crystal  symmetry  functional  result
TiCoRuGe  No. 216  DFT (r2SCAN)  σ$_{abs}$/V for a small spherical nanoparticle in water at λ = 400–700 nm 5.7 μm²/μm³; σ$_{abs}$/V for a small spherical nanoparticle in water at λ = 700–1350 nm 2.9 μm²/μm³
Li2Hg2In  P4/mbm  DFT (r2SCAN)  σ$_{abs}$/V for a small spherical nanoparticle in water at λ = 400–700 nm 14 μm²/μm³; σ$_{abs}$/V for a small spherical nanoparticle in water at λ = 700–1350 nm 2.0 μm²/μm³
Zn$_2$TaN$_3$  No. 36  DFT (r2SCAN)  density of states effective mass for electrons 0.87 m0; CB effective density of states at 300 K 2e+19 per cm³; splitting between the lowest and second-lowest conduction bands 0.84 eV; hole effective mass m$_h$* 1.8 m0; m*$_{DOS}$,h 2.9 m0; VB effective density of states at 300 K 1.3e+20 per cm³
BaZnSn2S6  C2/c  r2SCAN+rVV10  EFG tensor eigenvalue V$_{zz}$ for Ba 6.71 ×10²¹ V/m²; Ba quadrupolar asymmetry parameter η$_Q$ 0.03; magnitude of C$_Q$(Ba) 38.3 MHz; frequency of the uppermost Ba NQR line 19.1 MHz; EFG tensor eigenvalue V$_{zz}$ for Zn -7.60 ×10²¹ V/m²; Zn quadrupolar asymmetry parameter η$_Q$ 0.72
Rb2In7Bi  P-4m2  DFT (r2SCAN)  EFG tensor eigenvalue V$_{zz}$ for Rb -0.98 ×10²¹ V/m²; Rb quadrupolar asymmetry parameter η$_Q$ 0.67; magnitude of C$_Q$(Rb) 3.16 MHz; frequency of the uppermost Rb NQR line 1.69 MHz; EFG tensor eigenvalue V$_{zz}$ for Bi -40.2 ×10²¹ V/m²; Bi quadrupolar asymmetry parameter η$_Q$ 0.00
C11H13BrO  P21  r2SCAN+rVV10  EFG tensor eigenvalue V$_{zz}$ for O -17.1 ×10²¹ V/m²; O quadrupolar asymmetry parameter η$_Q$ 0.84; magnitude of C$_Q$(O) 10.6 MHz; frequency of the uppermost O NQR line 2.87 MHz; EFG tensor eigenvalue V$_{zz}$ for Br 72.5 ×10²¹ V/m²; Br quadrupolar asymmetry parameter η$_Q$ 0.10
CsK$_2$TaO$_4$  No. 121  DFT (r2SCAN)  nearest-neighbour bond length d(Ta–O) 1.86 Å; nearest-neighbour bond length d(K–O) 2.62 Å; nearest-neighbour bond length d(Cs–O) 3.26 Å
K$_2$CdPdO$_4$  No. 10  r2SCAN with spin–orbit coupling  valence-band spin-splitting energy 0.00 meV; valence-band spin-splitting coefficient α 0.00 eV Å; spin splitting of the conduction band 0.00 meV; conduction band spin splitting parameter α$_c$ 0.00 eV Å